Simulation summary

Crystal	Symmetry	System	measured	Method	Remark	ΔE_f [eV atom⁻¹]
Sn2Ge2TeSSe2	Pm, monoclinic	(2+2) SL	-	MS2	doubtful: it includes the strain energy of another functional's geometry	-0.25
MnPdNi2	I-4m2	-	-	DFT-PBEsol	not the ground state	-0.03
PtNiGeSi	Pm, monoclinic	-	-	DFT (r2SCAN)	doubtful: it includes the strain energy of another functional's geometry	-0.47
SrMgF4	P4/mmm, tetragonal	-	-	PBEsol+D3(BJ)	doubtful: it includes the strain energy of another functional's geometry	-3.76
cubic Mg2Ge	-	-	formation enthalpy = -115 kJ/mol (CaF2 type (C1), 298 K)	DFT-PBEsol	-	-0.28
ThZn2	P6/mmm, hexagonal	-	-	r2SCAN+SOC	doubtful: it includes the strain energy of another functional's geometry	-0.31
NbMoS4	Cm	-	-	r2SCAN+D3(BJ)	-	-1.17
PbSnSTe	R3m	-	-	MACE-MPA-0 (machine-learned potential)	-	-0.41